DFT results

- amorphous Ge22Se78: DFT-HSE06 (remark: a learned potential made the glass) calculated bandgap without tail states 2.34 eV
- amorphous As11Ge18Se56Si15: DFT-HSE06 (remark: a learned potential made the glass) calculated bandgap without tail states 2.28 eV
- amorphous Ge12Sb15Se73: DFT-HSE06 (remark: a learned potential made the glass) calculated bandgap without tail states 2.02 eV
- amorphous As24Se76: DFT-HSE06 (remark: a learned potential made the glass) calculated bandgap without tail states 2.17 eV
- amorphous As37Ge6Sb17Se22Te18: r2SCAN+D3 (remark: a learned potential made the glass) calculated bandgap without tail states 1.19 eV
- amorphous As24Ga11Se53.5Si11.5: DFT-HSE06 (remark: a learned potential made the glass) calculated bandgap without tail states 2.36 eV
- amorphous Sb14Ge10Te76: DFT-HSE06 (remark: a learned potential made the glass) calculated bandgap without tail states 1.12 eV
- amorphous As24Sb23Ge11.5Se41.5: DFT-HSE06 (remark: a learned potential made the glass) calculated bandgap without tail states 1.74 eV
- amorphous As18Te82: DFT-HSE06 (remark: a learned potential made the glass) calculated bandgap without tail states 1.16 eV
- amorphous Ge38Se18.9Si20Te23.1: r2SCAN+D3 (remark: a learned potential made the glass) calculated bandgap without tail states 1.20 eV
- amorphous Ge27Si20Te53: r2SCAN+D3 (remark: a learned potential made the glass) calculated bandgap without tail states 1.11 eV
- amorphous As27Ge14Se10.6Te48.4: DFT-HSE06 (remark: a learned potential made the glass) calculated bandgap without tail states 1.39 eV